DFT results

crystal  system  functional  remark  lattice part of the thermal conductivity at 300 K with 1 × 10²¹ defects per cm³ [W/m·K]
3C-silicon carbide  Ba replacing C, defect charge +4, carrier-phonon scattering not included  HSE06 (partly with r2SCAN force constants) + T-matrix and Boltzmann transport  the same calculation in r2SCAN missed its lab check on dopants that give free carriers; the defect's scattering is probably a little low; rough, as it's largely extrapolated to long waves; from a small supercell, whose images affect the defect strongly  37.0